Calculated properties

r²SCAN+rVV10 predicts that HCl adsorbed on chlorinated rutile TiO2(110), with 2.6 terminal Cl and 2.6 bridging Cl per nm² (coverage 0.87 per nm², intact) (remark: not checked against measurements; depends on the slab's thickness) has an E_ad (negative values indicate attraction to the surface) of -0.68 eV.
ωB97M-V//r²SCAN+rVV10 predicts that NiCp2 adsorbed on amorphous SiO2 with 4.1 OH per nm² (coverage 0.69 per nm², intact) (remark: the same calculation in r2SCAN+rVV10 missed its lab check; one small patch, and a learned potential made the glass; the surface is metastable, as it has a lower form) has an E_ad (negative values indicate attraction to the surface) of -0.89 eV.